crystal	system	theory	remark	result
chalcopyrite CdSnSb2	Cu interstitial defect	a hydrogen-like model (on r2SCAN+rVV10's band mass)	a hydrogen-like estimate	donor depth below Ec 0.00 eV; distance of the deepest charge transition level from the closer band edge 0.00 eV
monoclinic hafnium oxide	H interstitial defect	r2SCAN, against HSE06's band edges	-	donor depth below Ec 1.80 eV; distance of the deepest charge transition level from the closer band edge 1.80 eV; energy of the defect's acceptor level (E_VBM = 0) 3.89 eV; formation energy of H_i⁺ at the VBM relative to H2 gas -1.74 eV